Crystal, Space group, System, Theory, Remark, Result
PtF2* + H* -> PtF* + HF* on Pt (111), -, -, rev-vdW-DF2, "this method missed its lab check; the path may rise further; only an estimate, as no saddle converged", activation barrier from the separately adsorbed reactants 0.19 eV
Al3Hf, No. 139, "off-stoichiometric, +0.2 at.% Hf, Strukturbericht D0_22", PBEsol + transition-state theory with r²SCAN vibrations, the same calculation in r2SCAN missed its lab check on diffusion in compounds; a lower path may exist, Arrhenius activation energy at 300 °C of the net-transport (not tracer) diffusivity of whole formula units (along c) 3.31 eV; log10 of the net-transport (not tracer) diffusivity of whole formula units in cm²/s at 100 °C (along c) -47.0; log10 of the net-transport (not tracer) diffusivity of whole formula units in cm²/s at 300 °C (along c) -31.4; log10 of the net-transport (not tracer) diffusivity of whole formula units in cm²/s at 400 °C (along c) -27.1
amorphous In-Ga-Zn-O (In:Ga:Zn = 3:1:2), -, "O atom (bonded to 1 In, 1 Ga and 1 Zn; 2.58 Å from the defect) at an O vacancy holding one H (charge -1; as H on metal; the missing O was bonded to 1 In and 3 Zn; nearest metals Zn at 1.7 Å, Zn at 1.9 Å, In at 2.0 Å, Zn at 2.1 Å and Zn at 3.3 Å)", r2SCAN meta-GGA, "such values missed their lab check; a learned potential made the glass; it may ionize in a larger cell; metals trap two of the electrons, and in HSE06 such forms are almost never as stable as charge +1", quadrupole coupling C_Q of ¹⁷O 4.12 MHz; field-gradient asymmetry η 0.48
V_N defect in the interface region of SiO2 on GaN(1-100), -, "GaN side of interface 1, depth 4.4 Å, 4 Ga first neighbours", HSE06 hybrid DFT, one site in one model; this method missed its lab check, isotropic Ga-69 hyperfine coupling of the atom with the most spin (charge state +2) 47.9 MHz